First-principles data

HSE06+BSE gives cubic RbKCu₂H₄ (F4̄3m, cubic) a refractive index n at 589 nm with electron-hole interaction of 2.459.